Computed values

compound & symmetry & case & theory & surface energy referenced to the bulk and molecular H₂ [J/m2] \\
\hline
Ge-I(110) slab & - & H-terminated 4.0 Å slab & PBEsol & 0.349 \\
SiGe(001) slab & Pnma & H-terminated 10.3 Å slab & MACE-MPA-0 (machine-learned potential) & 0.120 \\
3C-SiC & F-43m & (110) surface, 7.7 Å film, hydrogen-capped & MACE-MPA-0 (machine-learned potential) & -0.382 \\